{"compound": "cubic Cr3RhN", "space_group": "Pm-3m, cubic", "method": "r²SCAN", "rms displacement along one axis at 298 K (Cr) [Å]": 0.075, "rms displacement along one axis at 298 K (Rh) [Å]": 0.074, "rms displacement along one axis at 298 K (N) [Å]": 0.061}
{"compound": "Cd5ZnO6", "space_group": "C2/m", "system": "holes", "method": "r2SCAN + SOC", "remark": "The undoped crystal's own electrons and holes change the coefficient by 10 μV/K or more up to 10¹⁹ per cm³ at 300 K, up to 10²⁰ at 600 K and up to 10²⁰ at 900 K, and the second set's often at heavier doping and lower temperature too. Those values, of which some even have their sign reversed, hang on the gap, and on giving electrons and holes the same relaxation time. r2SCAN usually makes a gap too narrow. HSE06 gives these bands a gap of 1.02 eV", "Seebeck coefficient at 600 K (doping 1e+18 per cm³) [μV/K]": -74, "Seebeck coefficient at 600 K (doping 1e+19 per cm³) [μV/K]": 8, "Seebeck coefficient at 600 K (doping 1e+20 per cm³) [μV/K]": 370, "Seebeck coefficient at 600 K (doping 1e+21 per cm³) [μV/K]": 237}
{"compound": "triclinic PtSi3P2", "space_group": "P1, triclinic", "method": "r²SCAN", "remark": "signs depend on the cell's orientation", "second-harmonic coefficient (d16) [pm/V]": -72.9, "second-harmonic coefficient (d12) [pm/V]": -35.5, "second-harmonic coefficient (d14) [pm/V]": 32.2, "second-harmonic coefficient (d32) [pm/V]": 15.6, "second-harmonic coefficient (d11) [pm/V]": 14.8, "second-harmonic coefficient (d33) [pm/V]": -10.4}
{"compound": "Li8N2Te", "space_group": "I41md", "method": "r²SCAN", "largest Pockels coefficient [pm/V]": 0.47, "largest n3r [pm/V]": 6.06, "largest n3r over the permittivity along the field [pm/V]": 0.41}
{"compound": "YMgScSe4", "space_group": "Imma", "method": "r2SCAN and r2SCAN+rVV10", "electronic permittivity": 6.12, "ionic permittivity": 7.35, "refractive index": 2.47, "birefringence": 0.062, "reflectance below the gap": 0.180, "electronic polarisability [Å³ per formula unit]": 27.6}
{"compound": "monoclinic AgVOF4", "space_group": "P2_1/c, monoclinic", "method": "r2SCAN + SOC", "remark": "The holes are so heavy that they may hop rather than move in bands, which the calculation assumes", "undoped Seebeck coefficient with scattering by density of states (900 K) [μV/K]": 936}
{"compound": "rhombohedral CsGa7", "space_group": "R-3m, rhombohedral", "method": "HSE06 + SOC", "undoped Seebeck coefficient (a, 300 K) [μV/K]": -30, "undoped Seebeck coefficient (a, 600 K) [μV/K]": -41, "undoped Seebeck coefficient (a, 900 K) [μV/K]": -44, "undoped Seebeck coefficient (c, 300 K) [μV/K]": -53, "undoped Seebeck coefficient (c, 600 K) [μV/K]": -95, "undoped Seebeck coefficient (c, 900 K) [μV/K]": -126}
{"compound": "tetragonal CdAs2", "space_group": "I4_122, tetragonal", "method": "r2SCAN and r2SCAN+rVV10", "highest polar longitudinal frequency [cm-1]": 246}
{"compound": "orthorhombic ordered CrTeBr0.5Cl0.5", "space_group": "Pmm2, orthorhombic", "system": "T/K = 300", "method": "r2SCAN+rVV10", "median speed (heat carriers along the best direction) [km/s]": 1.8, "median lifetime (heat carriers along the best direction) [ps]": 18}
{"compound": "rhombohedral Y6RuO12", "space_group": "R-3, rhombohedral", "method": "r²SCAN", "mean phonon frequency [cm-1]": 325, "Debye temperature of the mean phonon frequency [K]": 624, "widest phonon gap [cm-1]": 0, "zero point energy [meV/atom]": 60.4, "isochoric specific heat at 298 K [J/(g K)]": 0.458}
{"compound": "orthorhombic RbB3O5", "space_group": "P2_12_12_1, orthorhombic", "method": "r²SCAN", "remark": "signs depend on the cell's orientation", "piezoelectric strain coefficient (d14) [pC/N]": 9.5, "piezoelectric strain coefficient (d25) [pC/N]": 2.8, "piezoelectric strain coefficient (d36) [pC/N]": 2.9}
{"compound": "covellite CuS", "method": "r2SCAN + SOC", "remark": "The undoped crystal's own electrons and holes change the coefficient by 10 μV/K or more up to 10²¹ per cm³ at 300 K, up to 10²¹ at 600 K and up to 10²¹ at 900 K, and the second set's often at heavier doping and lower temperature too. Those values hang on the overlap, and on giving electrons and holes the same relaxation time. r2SCAN can close a real gap. HSE06 gives these bands no gap", "undoped Seebeck coefficient (300 K) [μV/K]": 8, "undoped Seebeck coefficient (600 K) [μV/K]": 16, "undoped Seebeck coefficient (900 K) [μV/K]": 24}
{"compound": "ErOs2Si2", "space_group": "I4/mmm", "method": "r²SCAN", "electron phonon coupling lambda": 0.36, "three lowest branches share of lambda [%]": 31, "superconducting temperature without 4f moments [K]": 0.13, "superconducting temperature anisotropic without 4f moments [K]": 0.21, "superconducting temperature by McMillan's formula without 4f moments [K]": 0.15, "superconducting temperature by Allen and Dynes formula without 4f moments [K]": 0.15}
{"compound": "tetragonal La2ZrPd9", "space_group": "P4/mmm, tetragonal", "method": "r²SCAN", "phonon energy below which half of the resistivity at 77 K lies [meV]": 12}
{"compound": "rhombohedral SrPt(BO3)2", "space_group": "R-3, rhombohedral", "system": "T/K = 600", "method": "r²SCAN", "lattice thermal conductivity within one 100 nm grain (a) [W/(m K)]": 4.6, "lattice thermal conductivity within one 100 nm grain (b) [W/(m K)]": 4.6, "lattice thermal conductivity within one 100 nm grain (c) [W/(m K)]": 1.9}
{"compound": "SrCaMgBi2", "space_group": "Cmc21", "system": "at 600 K", "method": "r2SCAN+rVV10", "median free path (heat carriers) [nm]": 13, "median speed (heat carriers) [km/s]": 1.8, "median lifetime (heat carriers) [ps]": 7.3}